Simulation summary

Ga2Si2O7 (space group C2/m, #12) by hybrid DFT (HSE06) => energy of formation -2.42 eV per atom
HgInSbTe (space group Pmm2) by PBEsol, Reuss's bound at 300 K => Reuss bulk modulus at 300 K by PBEsol 39.3 GPa